The band of the antisymmetric Si-O stretch of O bonded to two Si (one mode per cell) at the reacting site before the step O-SiMe3* + [AlMe2(OiPr)]2 → O-Al2Me3(OiPr)2* + SiMe4 (earlier: SiMe3(NMe2) binds at O-H and loses NMe2 as HNMe2) on α-cristobalite SiO2(101) with 4.9 single silanols per nm² (1.6 nm² cell) was studied in DFT (PBEsol) (remark: such values missed their lab check in r2SCAN+rVV10), where its harmonic wavenumber equals 1056 cm-1.